LaInWO6 (space group P-31c) by DFT (r2SCAN) -> distance to the next valence band 0.00 eV